Task: estimate the rev-vdW-DF2 result for monoclinic As2Te3 (shear strain of +3% between the [001] and [010] directions) (remark: doubtful: the gap is so narrow that the bands may be inverted).
Answer: directional harmonic mean hole mass ⟨1/mh*⟩⁻¹ 0.117 m0
As measured, unstrained As2Te3 (C2/m) has a hole mass of 0.5 m_e.

Task: estimate the PBEsol result for Ga1 In1 N3 Y1 (Imm2, orthorhombic) (remark: doubtful).
Answer: directional harmonic mean hole mass ⟨1/mh*⟩⁻¹ 0.710 m0